Calculated properties

DFT (PBEsol) run on LuVSe4 in I41/a (remark: doubtful: the cell is unstable against strain in DFT) finished: C11 = 100.4 GPa, C12 = 59.67 GPa, C13 = 50.78 GPa, C33 = 85.51 GPa, C44 = 10.25 GPa
Stillinger-Weber (force field) run on Cd3ZnTe4 in P3m1, no. 156 finished: VRH shear modulus G = 20.02 GPa, VRH Young's modulus = 52.41 GPa, C11 = 77.22 GPa, C12 = 33.90 GPa, C13 = 28.99 GPa, C33 = 73.56 GPa
PET-OMAD-S (machine-learned potential) run on TaAs in I41md finished: C44 = 89.49 GPa, Poisson's ratio from the Hill-averaged bulk and shear moduli = 0.283, speed of sound (longitudinal, polycrystalline) = 4.912 km/s, transverse sound velocity vt of the polycrystalline aggregate = 2.704 km/s, Debye temperature from elastic constants = 348.4 K
SCAN+rVV10 run on Mg2Cd2HgSeTe4 in Cm, no. 8, -3% biaxial strain in the (010) plane finished: cell volume per atom = 32 Å3/atom